Calculated properties

Within transition-state theory on optB88-vdW//r²SCAN+rVV10, bis(cyclopentadienyl)dimethylhafnium adsorbed on a full inhibitor layer of acetylacetone (enol) (bound by Hacac → C5H7O2* + ½ H2; 2.7 per nm²), less one molecule per cell, on bare W(110) (1.48 nm² cell, gas at 10 Pa) (remark: not checked against measurements; with estimated vibrations) is found to have a log10 of the equilibrium fractional coverage by the intact molecule, ignoring reactions (250 °C) of -0.2.

CHCCHCHCHC* → CHCCH* + CHCHC* on Si-terminated IrSi(011) (lattice parameters b < a < c) was studied in r²SCAN+rVV10//rev-vdW-DF2 (remark: the same calculation in rev-vdW-DF2 missed its lab check), where its activation barrier from the adsorbed reactant equals 1.60 eV.

gaseous CH3 (name: methyl radical) was studied in CCSD(T)//ωB97X-D3(BJ) (remark: not checked against measurements), where its vertical ionization energy equals 9.77 eV and its anion vertical detachment energy equals 0.38 eV.

Within rev-vdW-DF2 on r²SCAN+rVV10 geometries, the reaction Hf-N + H2O → Hf-OH + H-N of one molecule with one Hf-N bond in a-Hf₂Si₂O₅N₂ (lowest found in a search over such bonds) (remark: the same calculation in r2SCAN+rVV10 missed its lab check on reaction energies; a learned potential made the glass; the search is unsure in glasses with a metal; the attacked bond doesn't fully break) is found to have a reaction energy (from the free gas and the empty glass, negative if favourable) of -1.56 eV.

The reaction La(CO)* + CO(g) → La(CO)2* at a top La atom (originally bonded to 9 F) on LaF₃(0001) surface (1.33 nm² cell) was studied in HSE06-D3(BJ)//r²SCAN+rVV10 (remark: not checked against measurements; a state may be metastable), where its reaction energy of the ligand's uptake equals 2.64 eV.

the Al(001)/P4mm-KNbO₃(001)/Al(001) junction in short circuit (16 cation planes thick, ending in NbO2 below and KO above, fcc Al strained to fit the film, abrupt single-domain model, polarized away from the top interface) was studied in r²SCAN+rVV10 (remark: not checked against measurements; an electrode reconstructed), where its out-of-plane strain in the film's middle (relative to the bulk at the same in-plane lattice) equals -0.7 %.

Within RPBE//r²SCAN+rVV10, the reaction OH(surface) + 1/2 Cl2(g) → Cl(surface) + 1/2 O2(g) + 1/2 H2(g) on restructured amorphous Al₂O₃ bearing OH groups, of which 3.6 per nm² have been replaced with chlorine (1.11 nm² cell) (remark: not checked against measurements; a rebuilt layer, which a real surface needn't reach; one patch of a glass that a learned potential made) is found to have a mean reaction energy (from zero up to this coverage) of 1.34 eV.

Within r²SCAN on r²SCAN+rVV10 geometries, a surface O atom (bonded to Si, and to Hf of the adsorbate; level with the adsorbate-free surface's top heavy atom; one of 2 alike) beside the adsorbed product of the step O-H* + O-HfCl3* → (O)2HfCl2* + HCl (earlier: HfCl4 binds at O-H and loses Cl as HCl) on hydroxylated α-cristobalite SiO₂(101) (single silanols, 4.9 OH/nm²) (coverage 0.61 per nm²) (remark: the product may have lower forms) is found to have a Bader charge of O (ground state) of -1.42 e, a Bader charge of O (with the core hole, counting its charge) of -0.81 e and a range of the initial-state O 1s shifts over the like atoms (highest less lowest) of 0.05 eV.

monoclinic HfO₂, space group P21/c, doped with scandium (6.25% of cation sites) and containing 1.56% compensating oxygen vacancies (clamped to the polar phase's (001) plane at -3% biaxial strain, in its own lowest orientation, one quasi-random Hf30Sc2O63 cell) was studied in r²SCAN+rVV10, where its mean Born effective charge of Sc equals 3.90 e, its mean Born effective charge of Hf equals 5.13 e and its mean Born effective charge of O equals -2.56 e.

Within r²SCAN+rVV10, a lone Co atom on free-standing graphene with a single C vacancy, strained by +4% biaxially (remark: not checked against measurements; leaving the opening costs more) is found to have a barrier to pass through the sheet from where it lands of 1.56 eV.

Within r²SCAN+rVV10, the band of the symmetric Zn-F stretch of F bonded to three Zn (mixed with the motion of the slab's own bonds; 6 modes per cell) on fluorinated wurtzite ZnO(0001), with 5.6 bridging F per nm² (1.1 nm² cell) (remark: the slab has an unscreened polarization field) is found to have a mean length of the stretching bonds of 2.138 Å and a Cartesian force constant between the bond's two atoms (along the bond) of 1.7 eV/Å².

Within HSE06 on r²SCAN geometries, a Ga atom (bonded to 4 O; 3.71 Å from the defect) at interstitial H (charge -1; as H on metal; nearest metals In at 1.8 Å, In at 1.9 Å, Zn at 2.6 Å, Ga at 2.8 Å and In at 3.4 Å) in amorphous InGaZnO4 of low density (5.24 g/cm³) (remark: such values missed their lab check; a learned potential made the glass; usually not the lowest form at this charge; includes a lasting rearrangement of the glass; the sign means little, as η is near 1) is found to have a quadrupole coupling C_Q of ⁷¹Ga of -12.8 MHz.